{"compound": "(110)-oriented B2 CdSc surface", "space_group": "Pm-3m", "system": "14.8-Å-thick slab", "method": "PBE", "electron work function [eV]": 3.8}